First-principles data

According to PBEsol ΔSCF on r2SCAN+rVV10 geometries, a C atom (in C8H19HfN2; bonded to 2 H, N and C; one of 3 alike) of the adsorbed product of the step O-Hf(NEt2)3* → O-Hf(NEt2)(NEtCHMe)* + HNEt2 (earlier: Hf(NEt2)4 binds at O-H and loses NEt2 as HNEt2) on α-cristobalite SiO$_2$ (101) with silanol number α$_{OH}$ = 4.9 nm⁻² (single silanols) (θ = 0.61 nm⁻²) (remark: not checked against measurements; the product may have lower forms) has a core-level C 1s binding-energy shift (relative to C bonded to 2 H, N and C in gaseous Hf(NEt2)4, a mean over 8 such atoms) of -0.07 eV.
At the HSE06 ΔSCF on r2SCAN+rVV10 geometries level, a C atom (bonded to 2 O and C) of intact adsorbed acetic acid on hydroxylated monoclinic HfO$_2$ (001) facet with 7.6 μ-OH groups per nm² (θ = 0.95 nm⁻²) (remark: not checked against measurements; at best metastable, as a reacted form is lower; less sure, as electrons probably drifted into a level that the hole pulls down) shows a C 1s core-level shift (CLS) from the line of C with bonds to 2 O and to C in gas-phase AcOH of -0.52 eV.